Calculated properties

diamond cubic Si (space group Fd-3m), Se on Si's site next to a vacancy of Si, charge -1, spin 1/2, about Cs symmetry, nucleus: Si with 4 Si at 2.36 to 2.40 Å, 4.12 Å from the atom with the most spin, mean of 2 alike
functional: PBEsol on HSE06 geometries
remark: not a gapped ground state in this method; sensitive to the k-mesh; rough, as it's sensitive to the k-mesh; the isotropic part lacks core polarization
isotropic ²⁹Si hyperfine parameter A_iso: -12.7 MHz
²⁹Si anisotropic hyperfine parameter b (with A∥ = a + 2b): -2.05 MHz